## Al(CH3)2Cl(ads) + Ti(CH3)Cl3(ads) → Al(CH3)2Cl2(ads) + Ti(CH3)Cl2(ads) on Al-terminated γ-TiAl(110)
rev-vdW-DF2 results
remark: this method puts whole depositions too far uphill
reaction energy for separately adsorbed reactants and products: 0.50 eV

## elementary step *Al(N(CH3)2)2 → *Al(N(CH3)2) + *N(CH3)2 over the Al–Ni-terminated NiAl (110) facet
harmonic transition-state theory on r2SCAN+rVV10//rev-vdW-DF2 results
remark: the same calculation in rev-vdW-DF2 missed its lab check on barriers
base-10 logarithm of the forward reaction rate constant in s⁻¹ at 200 °C: 2.4
base-10 logarithm of the forward reaction rate constant in s⁻¹ at 300 °C: 4.4
base-10 logarithm of the forward reaction rate constant in s⁻¹ at 400 °C: 5.8
log10 kb (s⁻¹ per site, unit coverages) at 300 °C: 10.2

## BC* dissociation into B* and C* on Ir(211)
r2SCAN+rVV10//rev-vdW-DF2 results
remark: not checked against measurements
reaction energy for separately adsorbed reactants and products: -0.48 eV

## amorphous HfO2 with 6.7 OH/nm², inhibitor layer of pentanenitrile (bound by BuCN + H* → C5H10N*), 1.19 nm² supercell
optB88-vdW//r2SCAN+rVV10 results
remark: r2SCAN+rVV10 missed its lab check on layers' densities and losses; one patch of a glass that a learned potential made; this layer may not form
maximum coverage before sites run out or added molecules gain over 0.5 eV less than the first: 4.2 molecules per nm²

## c-boron nitride, Zn incorporated on the B sublattice, defect charge +1, spin moment 2 μB, concentration 1·10²⁰ cm⁻³, neglecting scattering by free electrons and holes
PBEsol (partly with r2SCAN force constants) + T-matrix and Boltzmann transport results
remark: the same calculation in r2SCAN missed its lab check on dopants that give free carriers; leaves out scattering by the defect's spin or reorientation; rough, as its spin state depends on the k-points
⟨τph-def⁻¹⟩ at 3 THz (mass difference only): 0.55 ns⁻¹
⟨τph-def⁻¹⟩ at 4 THz (mass difference only): 2.2 ns⁻¹
⟨τph-def⁻¹⟩ at 6 THz (mass difference only): 24 ns⁻¹
⟨τph-def⁻¹⟩ at 8 THz (mass difference only): 300 ns⁻¹
⟨τph-def⁻¹⟩ at 12 THz (mass difference only): 110 ns⁻¹
⟨τph-def⁻¹⟩ at 16 THz (mass difference only): 68 ns⁻¹

## Si2H6* dissociation to 2 SiH3* on Mo(110) pre-covered with 10.7 O atoms/nm², surface cell area 1.12 nm²
rev-vdW-DF2 results
remark: this method missed its lab check on clean surfaces' barriers; the layer rearranges into a higher form than its reference, and a lower one may exist; an adsorbate has partly split; an adsorbed state may be short-lived; it may split as it lands; the layer has a lower arrangement that the search missed
energy barrier for the surface reaction from the adsorbed initial state: 0.58 eV

## interstitial F at the Σ7 (321)[-111] symmetric tilt grain boundary in CsCl-type RuAl, areal solute density 1.0 atoms/nm²
LAK + Landauer transport results
remark: the same calculation in r2SCAN missed its lab check on pure metals' clean boundaries; may not be converged
change in specific resistance relative to the clean grain boundary: -0.080 fΩ m²
ASR (area-specific resistance): 1.10 fΩ m²
mean electron reflectance: 60.0 %
specific Landauer conductance (per unit area): 0.5451 ×10¹⁵ S/m²

## single Ge adatom on clean Si(100)-p(2×2) with buckled dimers
transition-state theory on r2SCAN+rVV10 results
remark: this method missed its lab check on barriers; the search for paths was incomplete; a lower route may have been missed; probably depends on the cell's size; assumes that the spin changes freely along the path
site-to-site jump frequency per path along the second-easiest direction at 25 °C: 0.0013 s⁻¹
site-to-site jump frequency per path along the second-easiest direction at 100 °C: 2.0 s⁻¹
site-to-site jump frequency per path along the second-easiest direction at 250 °C: 8700 s⁻¹
site-to-site jump frequency per path along the second-easiest direction at 400 °C: 900000 s⁻¹

## beta-trisilicon tetranitride [P6_3/m, no. 176], complex formed by C incorporated on the Si sublattice and O incorporated on the N sublattice, charge +1, Cs symmetry, local vibrational mode: the 3rd highest of 3, in a phonon gap
RPBE at r2SCAN's lattice results
remark: its lab check passed, but had no case like this; may lie within the host's longitudinal optical band
harmonic wavenumber ν̃: 742 1/cm

## a free-standing (0001) film of 4 cation layers cut from wurtzite (P63mc) ZnO, 2×2 cell, with 1 × (O²⁻ added on the positive face and O²⁻ taken off on the negative face) per 36 Å² cell
r2SCAN+rVV10 results
remark: not checked against measurements
tensile surface stress along the 6.46 Å in-plane lattice vector (compression negative): 0.20 N/m
surface stress component perpendicular to the 6.46 Å axis (positive in tension): 0.21 N/m
surface shear stress magnitude along the 6.46 Å cell vector: 0.01 N/m

## gas-phase dissociative ionization e⁻ + YHEt2 → YHEt⁺ (rearranged) + C2H5 + 2 e⁻
ωB97M-V//ωB97X-D3(BJ) results
remark: not checked against measurements
Eth (thermochemical, 0 K): 8.36 eV

## Nb4NiSi [P4/mcc], r2SCAN structure
r2SCAN with spin–orbit coupling + Boltzmann transport with a constant mean free path results
remark: the same calculation in r2SCAN missed its lab check; so anisotropic that a polycrystal's value can lie far from the mean
apparent carrier concentration from the magnitude of the mean Hall coefficient at 295 K: 1.77 ×10²² cm⁻³
Hall mobility per nm of mean free path at 295 K: 2.09 cm² V⁻¹ s⁻¹

## C on Si's site near the interface of SiO2 on the polar faces of 4H-SiC, 1.4 Å into the 4H-SiC from interface 2, the C face, (000-1), of 4H-SiC against SiO2, at a site bonded to 4 C
DFT (r2SCAN) results
remark: one site in one model; a metastable level in HSE06; includes a wider rearrangement of the stack; the same calculation in HSE06 missed its lab check
thermodynamic charge-state transition energy (+2/+1) measured from the valence band top of 4H-SiC: 0.66 eV

## alpha-quartz silicon(IV) oxide, complex formed by F incorporated on the O sublattice and an interstitial F atom, charge 0, C1 symmetry, local vibrational mode: the 2nd highest of 2, in a phonon gap
DFT (r2SCAN) results
remark: its lab check passed, but had no case like this; may lie within the host's longitudinal optical band
Δω_harm (²⁸Si→³⁰Si, one Si at 1.59 Å from defect F): -11.4 1/cm

## I2 adsorbed on Si-terminated NbSi2(10-12)
optB88-vdW//rev-vdW-DF2 results
remark: the same calculation in rev-vdW-DF2 missed its lab check on binding energies; some starts fell apart, so it may be short-lived
harmonic free energy of adsorption at 10 Pa and 200 °C: 0.38 eV
harmonic free energy of adsorption at 10 Pa and 300 °C: 0.61 eV
harmonic free energy of adsorption at 10 Pa and 400 °C: 0.83 eV

## Si–O bond scission in aqueous Si(OH)2F-OSi(OH)3, a molecular model of SiO2, by H2O with the aid of H2SO4, explicit solvation by 3 extra waters, 1 molar etchant in preassociated form, associative channel
PBE0-D3(BJ)/SMD//B3LYP-D4 results
remark: this method missed its lab check
ΔG of the reactant complex vs. separated reactants (25 °C): -2.8 kJ/mol
ΔG_TS1 relative to the sum of the isolated reactants (Si–O bond making, T = 25 °C): 53.2 kJ/mol
Gibbs free energy of the first intermediate (adduct) relative to the separated reactants at 25 °C: 40.8 kJ/mol
ΔG(separated reactants → TS2) at 25 °C (H transfer): 56.4 kJ/mol
Gibbs energy ΔG of the 2nd intermediate (addition complex) relative to the infinitely separated reactants at 25 °C: 48.3 kJ/mol
G_rel of the 3rd TS (H transfer, T = 25 °C, zero at separated reactants): 53.0 kJ/mol